Calculated properties

We ran DFT-LDA on ordered Mg0.5Cd0.5F2 (P4/mmm) and found that its calculated E_gap is 3.83 eV.